First-principles data

Crystal  Space group  System  Functional  Density of states within about 0.4 eV of the Fermi level [states/eV per atom]  Spin polarisation near the Fermi level [%]  Net spin moment of the cell [μB]  Largest spin moment on one atom [μB]
CoNiAl2  P4/mmm  Pt substituting for Co, 25% Pt  PBEsol  0.499  0.74  1.728  0.559